r2SCAN+rVV10 gives Sb4Te3Se3 (R3m) a bulk modulus B0 of 33 GPa. PBE gives L12 ScGa3 (Pm-3m) a bulk modulus B0 of 73 GPa. r²SCAN gives NaBC5 (Pm) a bulk modulus B0 of 120 GPa. r²SCAN gives ReCoOs2Ir4 (P4/nmm) a bulk modulus B0 of 352 GPa.